Calculated properties

Crystal  Space group  Case  Functional  Remark  Result
α-cristobalite SiO$_2$(101) surface with 4.9 single silanol groups per nm²  -  band of the O-H stretch of weakly hydrogen-bonded OH bonded to Hf and Si (mixed with the O-H stretch of weakly hydrogen-bonded OH bonded to Si; one mode per cell) at the reacting site after the step O-HfBr3* + H → O-HfBr2* + HBr (earlier: HfBr4 binds at O-H and loses Br as HBr), 1.6 nm² cell  r2SCAN+rVV10  the product may have lower forms  mean internuclear distance r of the bonds taking part in the stretch 0.976 Å; bond-parallel Cartesian force constant k$_∥$ between the two bonded atoms 43.9 eV/Å²; relative weight of the specified vibration in the band 54 %; d$_{HB}$(H···O) 2.20 Å
alpha-Al$_2$O$_3$  R$\bar{3}$c  substitutional Ir on the Al site, charge -2, spin 1, about C3 symmetry, nucleus: Al with 6 O at 1.78 to 2.00 Å, 3.63 Å from the atom with the most spin, mean of 3 alike  r2SCAN on HSE06 geometries  this charge is never the stable one  ²⁷Al C$_Q$ -6.56 MHz; net unpaired spin inside the atomic Voronoi polyhedron 0.002 electrons
PH3 adsorbed on amorphous Si3N4 with 4.3 F and 4.3 NH per nm²  -  coverage 0.86 per nm², intact  r2SCAN+rVV10  one small patch, and a learned potential made the glass; the surface is metastable, as it has a lower form  q$_{ads}$ (Bader, net) 0.04 e; adsorption-induced vacuum level shift -0.20 eV
4H-SiC  P63mc  S on C's site next to S on C's site, 4H polytype, charge +1, spin 1/2, on the hexagonal site of C and the quasi-cubic site of C, about Cs symmetry, nucleus: S with 4 Si at 2.17 to 2.55 Å, part of the defect, 3.36 Å from the atom with the most spin  r2SCAN on HSE06 geometries  the isotropic part lacks core polarization  isotropic component of the sulfur-33 hyperfine interaction 3.92 MHz; ³³S anisotropic hf interaction constant b (A$_{parallel}$ = a$_{iso}$ + 2b) 0.11 MHz
wurtzite AlN with Y on 33.3% of the cation sites  -  (0001) film at +1% biaxial strain, one quasi-random Al32Y16N48 cell, uniform polarization reversal through the layered hexagonal structure  r²SCAN  the same calculation in r2SCAN+rVV10 missed its lab check; real films switch at far lower fields  intrinsic E$_c$ from the steepest slope of the path (forward) 26.9 MV/cm; intrinsic E$_c$ from the steepest slope of the path (backward) 27.3 MV/cm
conversion of surface-bound N$_2$H$_4$ to surface-bound NH$_2$NH and one H adatom on Mo(110) with acac preadsorbed at an areal density of 2.3 nm⁻²  -  1.75 nm² cell, acac: acetylacetonate  harmonic transition-state theory on RPBE//rev-vdW-DF2  the layer has a lower arrangement that the search missed; any barrier to entering the layer is left out  log10(s$_r$) at 300 °C, with s$_r$ the reactive sticking coefficient without blocking by the layer -7.4
amorphous In-Ga-Zn oxide (In:Ga:Zn = 3:1:2)  -  Zn atom (bonded to 4 O; 2.48 Å from the defect) at interstitial H (charge +1; as a hydroxyl; nearest metals Zn at 2.4 Å, Zn at 2.5 Å, Zn at 2.7 Å, Zn at 2.8 Å and Ga at 3.1 Å)  HSE06 on r2SCAN geometries  such values missed their lab check; a learned potential made the glass  ⁶⁷Zn quadrupolar coupling constant C_Q -36.5 MHz
Si/Ti-terminated TiSi(210) with one Ti atom 5.1 Å below the surface replaced by Sc  -  axes b < c < a  BEEF-vdW on rescaled rev-vdW-DF2 geometries  the same calculation in rev-vdW-DF2 missed its lab check on pure metals  substitution energy of Sc for Ti relative to bulk Sc and bulk Ti 0.24 eV
gaseous LaCl3(NH3)  -  name: amminetrichlorolanthanum  binary-encounter-Bethe (BEB) theory on G0W0 levels//ωB97X-D3(BJ)  not checked against measurements  maximum total ionisation cross section by electron impact 19.4 Å²; electron energy E$_{max}$ at peak ionization cross section 67 eV
(110)-oriented silicon with hydrogen surface termination outside the reaction site  -  band of the symmetric Si-Cl stretch of Cl bonded to Si (one mode per cell) at the reacting site after the step SiHCl3(g) → SiHCl2* + Cl* (at two bonded surface atoms (bare Ge and bare Ge)), 1.3 nm² cell  PBEsol  not checked against measurements; the product may have lower forms; rough, from few k-points  total in-plane IR intensity per cell (both components added) 2.3 km/mol
bixbyite In$_2$O$_3$  Ia$\bar{3}$  substitutional Zn on the In site neighboring substitutional Zn on the In site, charge -1, spin 1/2, on the In site with 6 O at a mean 2.18 Å and the In site with 6 O at a mean 2.19 Å, about C1 symmetry, nucleus: Zn with 5 O at 2.05 to 2.16 Å, part of the defect, 2.58 Å from the atom with the most spin  r2SCAN on HSE06 geometries  this charge is never the stable one  ⁶⁷Zn quadrupolar coupling constant C$_Q$ 17.4 MHz; net unpaired spin inside the atomic Voronoi polyhedron 0.010 electrons
(001)-oriented polar orthorhombic Hf$_{0.5}$Zr$_{0.5}$O$_2$ (space group Pca2_1) between short-circuited (110)-oriented molybdenum electrodes  -  8 cation planes thick, ordered alloy, bcc Mo strained to fit the film, abrupt single-domain model, polarization counted from cubic fluorite, with 1 O added for each outermost cation at its top interface, polarized toward the top interface  r2SCAN+rVV10  not checked against measurements  out-of-plane internal field E$_{int}$ in the film (positive if parallel to the polarization) 0.0 MV/cm
interstitial La in amorphous CaMgSi$_2$O$_6$  -  charge +3, Fermi level at mid-gap, mean over cells' lowest sites  PBEsol on r2SCAN geometries  not checked against measurements; a learned potential made the glass  insertion energy relative to bulk La -4.09 eV; insertion energy relative to an isolated La atom -8.84 eV
ZrO$_2$($\bar{1}$11) (monoclinic, clean surface)  -  surface Zr atom (bonded to 6 O, and to Cl of the adsorbate; 1.1 Å below the adsorbate-free surface's top heavy atom; one of 2 alike) beside intact adsorbed AlCl3, coverage 0.75 per nm²  r2SCAN+rVV10  at best metastable, as a reacted form is lower  minimum bond distance r$_{min}$(Zr–O) 2.08 Å; max. Zr-O bond distance 2.27 Å; r(Zr_surf–Cl_ads) 2.81 Å
diamond (C)  -  lattice vacancy neighboring a substitutional Al atom, charge -1, spin 1, about D3d symmetry, nucleus: C with 4 C at 1.52 to 1.55 Å, 1.52 Å from the atom with the most spin, mean of 6 alike  HSE06  -  isotropic HFCC for ¹³C -4.53 MHz; anisotropic ¹³C HFC A$_{aniso}$ (A∥ = A$_{iso}$ + 2A_aniso) 0.42 MHz; net unpaired spin inside the atomic Voronoi polyhedron -0.002 electrons; s-projected spin magnetization within the atom's PAW sphere -0.001 electrons; p contribution to the site's PAW-sphere spin magnetisation -0.004 electrons
hydroxylated (001) surface of monoclinic HfO$_2$ with 7.6 bridging OH groups per nm²  -  surface O atom (bonded to 2 Hf, and to Zr of the adsorbate; 0.5 Å below the adsorbate-free surface's top heavy atom; one of 2 alike) beside the adsorbed product of the step O-H* + ZrCp(NMe2)3 → O-Zr(C5H5)(NMe2)2* + HNMe2, coverage 0.95 per nm²  r2SCAN on r2SCAN+rVV10 geometries  the product may have lower forms  Bader atomic charge q(O) in the electronic ground state -1.31 e; O Bader charge (core-hole state, incl. hole charge) -0.80 e; spread of the O 1s initial-state shifts across like atoms (highest minus lowest) 0.07 eV
initially bare surface of amorphous InGaZnO$_4$ with sulfur replacing 7.7 oxygen atoms per square nanometer  -  1.16 nm² cell  r2SCAN+rVV10  a rebuilt layer, which a real surface needn't reach; one patch of a glass that a learned potential made; the slab may be too thin  pre-modification mean Bader charge of surface Zn that becomes bonded to 2 added S 1.28 e; mean atoms-in-molecules (AIM) Bader charge after the modification for surface Zn having 2 added S in its coordination shell 1.08 e; d$_{bb}$(Zn–O), mean over intact back bonds, before modification, surface Zn bonded to 2 added S 1.904 Å; d$_{bb}$(Zn–O), mean over intact back bonds, after modification, surface Zn bonded to 2 added S 1.898 Å
amorphous gallium zinc oxide with an atomic Ga:Zn ratio of 2:1  -  Zn atom (bonded to 4 O; 3.37 Å from the defect) at an O vacancy holding one H (charge +1; as H on metal; the missing O was bonded to 2 Ga and 2 Zn; nearest metals Zn at 1.9 Å, Ga at 1.9 Å, Zn at 2.4 Å, Ga at 2.4 Å and Zn at 3.4 Å)  r²SCAN  such values missed their lab check; a learned potential made the glass  ⁶⁷Zn quadrupolar coupling constant C_Q 17.0 MHz; EFG tensor asymmetry 0.69
gas-phase ion-pair formation e⁻ + SbH2(OSiMe3) → SbH2⁻ + OSiMe3⁺ (rearranged) + e⁻  -  -  PBE0-D3(BJ)//ωB97X-D3(BJ)  not checked against measurements  thermochemical threshold E$_{th}$(0 K) 8.01 eV
amorphous indium zinc oxide with an atomic In:Zn ratio of 1:2  -  O atom (bonded to 2 In and 2 Zn; 3.38 Å from the defect) at an O vacancy (charge +2; the missing O was bonded to 4 Zn; nearest metals Zn at 2.0 Å, Zn at 2.1 Å, Zn at 2.3 Å, Zn at 2.5 Å and Zn at 3.5 Å)  HSE06 on r2SCAN geometries  such values missed their lab check; a learned potential made the glass; includes a lasting rearrangement of the glass  ¹⁷O NMR quadrupolar coupling parameter C_Q -2.02 MHz
RuAl  Pm$\bar{3}$m  zinc atoms randomly occupying ruthenium lattice sites, 6.1 per 100 lattice sites, or 12% of the Ru sites  LDA on PBEsol geometries  -  DOS at E$_F$ 0.58 states/(eV atom)
initial complex formed between RuH$_2$(PF$_3$)$_3$ and SiH$_2$Cl$_2$ in the gas phase before the oxidative-addition step that yields RuH$_3$(SiHCl$_2$)(PF$_3$)$_3$  -  singlet  ωB97X-D3(BJ)  -  Si–H distance (bond broken in the reaction) 1.47 Å; Mayer bond order of the Si–H bond broken in the reaction 0.95; Ru–Si separation for the bond created by the reaction 3.35 Å; Mayer bond order for the ruthenium–silicon bond established in the course of the reaction 0.07; Ru–H separation for the bond created by the reaction 3.50 Å; Mayer bond order for the ruthenium–hydrogen bond established in the course of the reaction 0.00
bare Si0.5Ge0.5(100), with buckled dimers (p(2×2))  -  surface Si atom (bonded to Si and 2 Ge, and to N of the adsorbate; 0.6 Å below the adsorbate-free surface's top heavy atom) beside intact adsorbed aniline, coverage 0.82 per nm²  HSE06 ΔSCF on r2SCAN+rVV10 geometries  one random arrangement of the alloy  binding energy E$_b$ of the silicon 2p3/2 level with respect to the vacuum level of the surface without adsorbates (calibrated to one measured line) 104.89 eV; Si 2p3/2 binding energy shift relative to the substrate peak 0.67 eV
bare Co(0001) slab  -  F atom (in F5W; bonded to W, and to Co of the surface; F-W 2.01 Å, F-surface Co 2.09 Å; one of 2 alike) of the adsorbed product of the step WF6 → WF5* + F*, coverage 1.19 per nm²  PBEsol ΔSCF on r2SCAN+rVV10 geometries  its lab check passed, but had no case like this; the product may have lower forms  F 1s core-level binding energy (CLBE, Fermi-level reference, aligned to one measured peak) 683.95 eV